Computed values

crystal  symmetry  system  theory  remark  result
TiTaCo2  P4/mmm, No. 123  Vac_Co[0] center, 32-atom supercell  MGGAC  -  density of states within about 0.4 eV of the Fermi energy 0.712 states/eV per atom
W2V2S5Te3  P3m1  Sb substituting for W (next to 6 Te), 1 in 6  rVV10  -  density of states within about 0.4 eV of the Fermi energy 0.506 states/eV per atom; spin polarization ratio near the Fermi energy -16.91 %; net magnetic moment of the simulation cell (spin only) 4.694 Bohr magnetons; largest local magnetic moment (spin contribution) 0.806 Bohr magnetons
Ag2NiCr2Se6  C2/m  -  optB88-vdW  -  density of states within about 0.4 eV of the Fermi energy 0.350 states/eV per atom; largest local magnetic moment (spin contribution) 2.852 Bohr magnetons
Sc4As3Se  Cmmm, No. 65  Vac_As[0] center (site 2 of 2), 32-atom supercell  r²SCAN+D3(BJ)-ATM  -  density of states within about 0.4 eV of the Fermi energy 0.324 states/eV per atom
Ta2Ge  Pnma, No. 62  -  DFT (r2SCAN)  -  density of states within about 0.4 eV of the Fermi energy 0.358 states/eV per atom
La2RhCo3As4  C222, No. 21  Mn_Co center (5-fold site), sublattice concentration 1/9  DFT (PBEsol)  -  density of states within about 0.4 eV of the Fermi energy 0.684 states/eV per atom; spin polarization ratio near the Fermi energy -4.81 %; net magnetic moment of the simulation cell (spin only) 4.297 Bohr magnetons; largest local magnetic moment (spin contribution) 1.790 Bohr magnetons
Zr4NbN4  I4/m, No. 87  Zr_i[0] center, 36-atom supercell  TM  -  density of states within about 0.4 eV of the Fermi energy 0.372 states/eV per atom
AlB2-type ScB2  P6/mmm  K substituting for Sc, 1 in 8  vdW-DF3-opt1  -  density of states within about 0.4 eV of the Fermi energy 0.312 states/eV per atom
Sc3PdGa5  P-62m, No. 189  Pb_Ga center (12-fold site), doped with 20% lead  r²SCAN+SOC  -  density of states within about 0.4 eV of the Fermi energy 0.404 states/eV per atom
ordered NbPdSi0.25Ge0.75  Pm, No. 6  -  DFT (r2SCAN)  -  density of states within about 0.4 eV of the Fermi energy 0.540 states/eV per atom; energy of mixing ΔE_mix (reference states: NbPdSi and NbPdGe, both in space group Pnma) -0.846 meV/atom
Fe3Sn2Ge  P6/mmm, No. 191  -  DFT (r2SCAN)  not the ground state  density of states within about 0.4 eV of the Fermi energy 0.533 states/eV per atom; spin polarization ratio near the Fermi energy -8.70 %; largest local magnetic moment (spin contribution) 2.546 Bohr magnetons
Ti4SnC2P  P-6m2, No. 187  Ta_Ti center (site 2 of 2), sublattice concentration 1/16  DFT (PBEsol)  -  density of states within about 0.4 eV of the Fermi energy 0.370 states/eV per atom
La2ScZrAs4  P2/m, No. 10  Vac_La[0] center (site 2 of 2), 32-atom supercell  hybrid DFT (HSE06)  -  density of states within about 0.4 eV of the Fermi energy 0.134 states/eV per atom
Ca2ZrPd9  P4/mmm  neutral Zr interstitial, 24-atom cell  DFT (PBEsol)  doubtful: the cell, or its vacuum, may be too small for this result  density of states within about 0.4 eV of the Fermi energy 0.441 states/eV per atom
L12 TaCo3  -  Be_Co center, doped with 16.7% beryllium  vdW-DF-cx  -  density of states within about 0.4 eV of the Fermi energy 0.600 states/eV per atom
Mg2ScPd  Cmcm, No. 63  Ti_Sc center, sublattice concentration 1/6  optB86b-vdW  -  density of states within about 0.4 eV of the Fermi energy 0.723 states/eV per atom